Compound; Case; Method; Remark; Force pulling the NH2 back (at 6.34 fs) [eV/Å]; Force pulling the NH2 back (at 15.1 fs) [eV/Å]; Force pulling the NH2 back (at 25.6 fs) [eV/Å]; Force pulling the NH2 back (at 42.1 fs) [eV/Å]; Force pulling the NH2 back (at 61.12 fs) [eV/Å]
rearranged amorphous Si3N4 with NH2 and NH groups; recoil ejection of NH2 from the surface, single trajectory, recoil energy 6.206 eV, whole NH2 group kicked along the outward surface normal, 1 N–Si bond to the surface, group's N atom 0.75 Å below the topmost atom, 1.16 nm² cell, 0 K; r2SCAN molecular dynamics; a learned potential made the glass; 4.53; 3.45; 1.54; 0.53; 0.22